Within RS-DDH, Mg2AgGaS4 in I-42m is found to have a median energy of optical excitations of 8.018 eV.
Sn2Ge3STe4 in Cm was studied in HSE, where its median energy of optical excitations equals 1.810 eV.
ordered In0.2Ga0.8Sb in Imm2 was studied in r²SCAN, where its median energy of optical excitations equals 3.151 eV.
Within BEEF-vdW, Ag2CuVTe4 in P-42m is found to have a median energy of optical excitations of 2.700 eV.
Within GGA-PBEsol, MgHfTiO5 in Cmc2_1 is found to have a median energy of optical excitations of 7.390 eV.
Within evGW@r²SCAN, Be2Si2NAs3 in C2 is found to have a median energy of optical excitations of 5.460 eV.
Within HSE, TlLaIn2Cl6 in R3 is found to have a median energy of optical excitations of 7.485 eV.
Within GGA-PBEsol, Bi3SbO2S4 in Cm is found to have a median energy of optical excitations of 3.457 eV and an enthalpy of mixing ΔH_mix from the Cmc21 end members Bi2OS2 and Sb2OS2 of -3.66 meV atom⁻¹.
Li4HfTi3Rh4Pb4 in P-43m was studied in HSE, where its median energy of optical excitations equals 3.434 eV and its enthalpy of mixing ΔH_mix from the F-43m end members LiHfRhPb and LiTiRhPb equals 2.665 meV atom⁻¹.
Within rev-vdW-DF2, WMoSTe3 in P21/m is found to have a median energy of optical excitations of 3.165 eV and a direction-averaged hole mass m_h (harmonic mean) of 1.912 m_e.
Within HSE, Y3ScO6 in R-3 is found to have a median energy of optical excitations of 10.38 eV.
La4Cu4S7O in R3m was studied in GW (G0W0@r²SCAN), where its median energy of optical excitations equals 5.866 eV.
Within DSH, Ag2AuVTe4 in P-42m is found to have a median energy of optical excitations of 4.693 eV.
Within rev-vdW-DF2, CaPb3Mo2O10 in Pmm2 is found to have a median energy of optical excitations of 5.907 eV.
Cu2HfSe3 in P2_1/m was studied in GGA-PBEsol, where its median energy of optical excitations equals 2.965 eV.
ZnAg2SiS4 in Fmm2 was studied in r²SCAN, where its median energy of optical excitations equals 6.363 eV.
Within revTPSS, GaAl4As2Sb3 in Cm is found to have a median energy of optical excitations of 3.818 eV.
ScVO4 in Cmcm was studied in HSE, where its median energy of optical excitations equals 8.727 eV.
NaCl-type CdS was studied in mTASK, where its median energy of optical excitations equals 6.140 eV.
SnSSe in Pmc2_1 was studied in r²SCAN, where its median energy of optical excitations equals 5.185 eV.
Sr2MgH6 in P-3m1 was studied in TASK, where its median energy of optical excitations equals 8.044 eV.
Li_Na in NaGaO2 in I-42d (1 in 8) was studied in GGA-PBEsol, where its median energy of optical excitations equals 8.925 eV.
SrSnH6 in R-3 was studied in HSE, where its median energy of optical excitations equals 6.797 eV.
CuAg3Zn2Zr2Se8 in C2 was studied in HSE, where its median energy of optical excitations equals 4.670 eV.